Simulation summary

| Crystal | Case | Method | Remark | Result |
|---|---|---|---|---|
| bare monoclinic WO3(001) | etch step CHF3(g) → CHF2 (on 1 O) + F (on 1 W) (CHF3 breaking its C-F bond), 1.08 nm² cell | r2SCAN+rVV10 | not checked against measurements | reactant adsorption energy before reaction (negative means binding) -0.55 eV; energy of reaction, separated reactants to product -0.52 eV; E(lowest product found) − E(separated reactants) for the same dissociation (product bonding may differ from the equation) -0.75 eV |
| Mg at the Σ5 (310)[001] symmetric tilt grain boundary of Ir (fcc) | occupying Ir lattice sites, 4.28 solutes per nm² | r2SCAN | the solute changed the boundary's structure | shortest Mg–Ir interatomic distance 2.73 angstrom; Bader charge of the Mg solute 1.66 e; segregation-induced normal expansion of the grain boundary, relative to the undecorated boundary 0.02 angstrom |
| amorphous In-Zn oxide (In:Zn = 1:5) | O atom (bonded to 4 Zn; 3.81 Å from the defect) at interstitial H (charge +1; as a hydroxyl; nearest metals Zn at 2.4 Å, Zn at 2.5 Å, Zn at 2.5 Å, Zn at 2.6 Å and In at 2.7 Å) | r2SCAN | such values missed their lab check; a learned potential made the glass | C_Q(¹⁷O) 2.79 MHz; EFG tensor asymmetry 0.38 |
| GaN(10-10) with one NH2 on each surface Ga atom and one H on each surface N atom | Ga atom (in C2H6Ga; bonded to 2 C, and to 2 N of the surface) of the adsorbed product of the step N-H* + GaMe3 → N-GaMe2* + CH4, areal coverage of 1.01 per square nanometer | PBEsol ΔSCF on r2SCAN+rVV10 geometries | not checked against measurements; the product may have lower forms | ΔBE(Ga 2p3/2) relative to Ga bonded to 3 C in GaMe3(g) -2.27 eV |
| surface-hydroxylated m-ZrO2(001) (7.5 OH_br/nm²) | O atom (in Cl2HHfO; bonded to H and Hf, and to Zr of the surface) of the adsorbed product of the step O-HfCl3* + H2O → O-HfCl2(OH)* + HCl (earlier: HfCl4 binds at O-H and loses Cl as HCl), areal coverage of 0.93 per square nanometer | PBEsol ΔSCF on r2SCAN+rVV10 geometries | not checked against measurements; the product may have lower forms | XPS chemical shift of O 1s vs. O bonded to 2 H in H2O(g) -2.91 eV |
| amorphous Ga-Zn oxide (Ga:Zn = 1:1) | O atom (bonded to 2 Ga and 1 Zn; 2.87 Å from the defect) at interstitial H (charge -1; as H on metal; nearest metals Zn at 1.6 Å, Zn at 1.7 Å, Ga at 3.2 Å, Ga at 3.2 Å and Ga at 3.5 Å) | r2SCAN | not checked against measurements; a learned potential made the glass; usually not the lowest form at this charge; includes a lasting rearrangement of the glass; without the cell's charged background, about 0.2 eV higher per unit of positive charge; with the core hole its sign may differ | O 1s binding energy shift in the initial-state approximation, relative to the O mean in the pristine film -0.16 eV; initial-state O 1s core-level binding energy shift relative to the same atom in the defect-free structure 0.08 eV |
| layered hexagonal (held flat) AlN with Li on 2.08% of the cation sites and Ti on 4.17% of the cation sites | stress-free, one quasi-random Al45Ti2LiN48 cell | r2SCAN | not checked against measurements | a 3.303 angstrom; unit-cell dimension along the c axis 4.151 angstrom |
| monoclinic gallia | Be(Ga)-Ca(Ga) complex, charge -1, spin 1/2, on the Ga site with 4 O at a mean 1.84 Å and the Ga site with 6 O at a mean 2.00 Å, about C1 symmetry, nucleus: Be with 4 O at 1.63 to 1.73 Å, part of the defect, 1.73 Å from the atom with the most spin | r2SCAN on HSE06 geometries | - | A_iso(⁹Be) 4.17 MHz; ⁹Be dipolar HFC constant A_dip (A∥ = A_iso + 2A_dip) -1.20 MHz; beryllium-9 nuclear quadrupole coupling constant (NQCC) 0.63 MHz; atomic spin population (Voronoi partitioning) -0.009 electrons |